Computed values

At the HSE06 level, C54 TiGe$_2$ (space group #70) (a < b < c) (remark: not checked against measurements) shows a G/A (ballistic) across (001) of 0.470 ×10¹⁵ S/m², a G/A (ballistic) across (100) of 0.553 ×10¹⁵ S/m², a G/A (ballistic) across (010) of 0.479 ×10¹⁵ S/m², a G/A (ballistic) across (110) of 0.534 ×10¹⁵ S/m², a G/A (ballistic) across (101) of 0.526 ×10¹⁵ S/m² and a G/A (ballistic) across (011) of 0.517 ×10¹⁵ S/m².
According to optB88-vdW//rev-vdW-DF2, the reaction SiClN(CH3)2* → N(CH3)2* + SiCl* on Si-terminated tetragonal MoSi2(112) (remark: the same calculation in rev-vdW-DF2 missed its lab check) has a forward activation barrier from the adsorbed reactant of 0.22 eV.